Simulation summary

In3GaP3As (space group P3m1); MACE-MPA-0 (machine-learned potential); formation energy: -0.25 eV per atom
Ti$_{3}$NbO$_{8}$ (space group Cmmm); DFT-PBEsol; formation energy: -2.83 eV per atom
MgP$_{4}$O$_{8}$ (space group P-1); r2SCAN+D3(BJ); formation energy: -1.57 eV per atom
PbCd$_{4}$S$_{3}$Se$_{2}$ (space group Imm2); DFT-PBEsol; formation energy: -0.53 eV per atom
WGa (space group I4$_{1}$/amd); DFT-PBEsol; formation energy: 0.44 eV per atom
Hf$_{3}$Co$_{2}$V$_{2}$Si$_{5}$ (space group Pmm2); SevenNet-0 (machine-learned potential); formation energy: -0.28 eV per atom
Nb$_{3}$Pt$_{3}$Ge$_{2}$Si (space group P-62m); DFT-PBEsol; formation energy: -0.65 eV per atom
BaCdNH (space group P63mc); r2SCAN+D3(BJ); formation energy: -0.25 eV per atom
SrNiCoSn$_{2}$ (space group P4/nmm); PET-OMat-S (machine-learned potential); formation energy: -0.29 eV per atom
PbCdSn$_{2}$Se$_{4}$ (space group Cmme); PET-MAD-S 1.6 (machine-learned potential); formation energy: -0.52 eV per atom
Co$_{7}$NiGe$_{4}$ (space group C2/m); SevenNet-l3i5 (machine-learned potential); formation energy: -0.18 eV per atom
BaTiPb$_{2}$O$_{6}$ (space group P4mm); WC (remark: doubtful: it includes the strain energy of another functional's geometry); formation energy: -2.04 eV per atom
V3Ag2 (space group I4/mmm); DFT-r2SCAN; formation energy: 0.16 eV per atom
Li$_{4}$FeAs$_{2}$ (space group Immm); DFT (LDA); formation energy: -0.17 eV per atom
C10H12N2O8Se2 (space group P-1); r2SCAN+D3(BJ); formation energy: -0.26 eV per atom
ZrAuF6 (space group Fm-3m); SevenNet-l3i5 (machine-learned potential); formation energy: -2.59 eV per atom